First-principles data

Zr, thin (11-20)-oriented layer, about 8 Å thick, with hafnium in place of the outermost zirconium by LDA -> N(E) within ~0.2 eV of EF 1.265 states/eV per atom
L12 MnPt3 (No. 221), (111) surface plane, 8.9 Å slab by r²SCAN (remark: doubtful) -> N(E) within ~0.2 eV of EF 0.827 states/eV per atom, spin polarisation near the Fermi level -9.21 %
FeCu (P4/mmm), (110) surface, 8.7 Å film by PBE -> N(E) within ~0.2 eV of EF 0.816 states/eV per atom, spin polarisation near the Fermi level -69.14 %, largest local magnetic moment (spin contribution) 3.050 μB
TiMoS4 (Pm), sheet, 2 layers by PBE+D3(BJ) -> N(E) within ~0.2 eV of EF 0.549 states/eV per atom
TiVO4 (No. 65) by PBEsol -> N(E) within ~0.2 eV of EF 0.440 states/eV per atom, spin polarisation near the Fermi level 97.05 %, largest local magnetic moment (spin contribution) 0.888 μB
CrFeTe2 (P-3m1) by PBEsol -> N(E) within ~0.2 eV of EF 0.475 states/eV per atom, average vF 3.889 10⁵ m/s, spin polarisation near the Fermi level 68.88 %, largest local magnetic moment (spin contribution) 3.005 μB
HfCoNiSi2 (No. 119), (100) surface plane, 3.7 Å slab by PBE -> N(E) within ~0.2 eV of EF 0.580 states/eV per atom
1T-TiSe2 (P-3m1) by PBE+D3(BJ) -> N(E) within ~0.2 eV of EF 0.313 states/eV per atom, average vF 4.198 10⁵ m/s
TaMoSe4 (No. 59), 2D form, number of layers: 2 by LDA -> N(E) within ~0.2 eV of EF 0.589 states/eV per atom
PtPdSi2 (No. 31), (100) surface plane, 3.5 Å slab by PBE -> N(E) within ~0.2 eV of EF 0.635 states/eV per atom
SrCo2Ge2 (I4/mmm), (101) surface, 11.2 Å film by PBEsol -> N(E) within ~0.2 eV of EF 0.639 states/eV per atom
AgCuSn (No. 139), (001) surface plane, 18.9 Å slab by PBEsol -> N(E) within ~0.2 eV of EF 0.323 states/eV per atom
HfPtGe2 (No. 31) by r²SCAN -> N(E) within ~0.2 eV of EF 0.354 states/eV per atom
MoPt2, (001) film, about 12 Å thick by PBE -> N(E) within ~0.2 eV of EF 0.833 states/eV per atom
Cr2MoS6 (No. 12), 2D form, number of layers: 2 by rev-vdW-DF2 -> N(E) within ~0.2 eV of EF 0.571 states/eV per atom, spin polarisation near the Fermi level 41.35 %, largest local magnetic moment (spin contribution) 1.370 μB
WRu (R-3m) by WC -> N(E) within ~0.2 eV of EF 0.930 states/eV per atom, average vF 5.659 10⁵ m/s
rutile VO2, (100) surface plane, 6.9 Å slab by PBEsol -> N(E) within ~0.2 eV of EF 0.412 states/eV per atom, spin polarisation near the Fermi level 93.32 %, largest local magnetic moment (spin contribution) 1.425 μB
NbRuCoAl (No. 99), (110) surface plane, 8.7 Å slab by PW91 (remark: doubtful) -> N(E) within ~0.2 eV of EF 0.493 states/eV per atom
Pd2Ni5 (No. 12), (100) surface plane, 8.0 Å slab by PBEsol -> N(E) within ~0.2 eV of EF 1.765 states/eV per atom, spin polarisation near the Fermi level -77.91 %, largest local magnetic moment (spin contribution) 0.824 μB
PdNiGe2 (No. 31), (100) surface plane, 5.3 Å slab by PBE -> N(E) within ~0.2 eV of EF 0.445 states/eV per atom
PdAu, (11-20) film, about 8 Å thick ({110} on the underlying cubic axes), with Pt for the outermost Pd by RPBE -> N(E) within ~0.2 eV of EF 1.054 states/eV per atom
TiNbGe4 (F222), (110) surface, 4.3 Å film by PBE -> N(E) within ~0.2 eV of EF 0.541 states/eV per atom
Fe3CoNi2 (No. 47), (110) surface plane, 6.2 Å slab by PBE -> N(E) within ~0.2 eV of EF 1.061 states/eV per atom, spin polarisation near the Fermi level -71.74 %, largest local magnetic moment (spin contribution) 2.793 μB
HfTiSi2 (No. 11), (010) surface plane, 3.7 Å slab by PBE -> N(E) within ~0.2 eV of EF 0.697 states/eV per atom